First-principles data

Calculations on monoclinic Hf0.5Zr0.5O2, space group P21/c, doped with magnesium (3.12% of cation sites) and containing 1.56% compensating oxygen vacancies (lattice-matched to the polar phase's (001) plane under +2% biaxial strain, own minimum-energy orientation, cation disorder from a single Zr16Hf15MgO63 SQS) with LDA (remark: not checked against measurements) yield a mean static permittivity (at fixed strain) of 18.0, a static permittivity normal to the film (at fixed strain, with its long axis in the film's plane and its twofold axis in the film's plane) of 20.4, a mean optical permittivity of 5.04, a lowest principal static permittivity (at fixed strain) of 15.2, a middle principal static permittivity (at fixed strain) of 18.4 and a highest principal static permittivity (at fixed strain) of 20.5. With r2SCAN, we obtain for the Ti–vacancy pair (Ti_Rh–V_Rh) in face-centered cubic Rh (in the lowest-energy configuration along its migration path) (remark: a rival form or path lies close; the same calculation in PBEsol missed its lab check) a lowest principal value of the elastic dipole (positive if it expands the crystal) of -7.7 eV, a middle principal value of the elastic dipole (positive if it expands the crystal) of -6.1 eV and a highest principal value of the elastic dipole (positive if it expands the crystal) of -6.1 eV.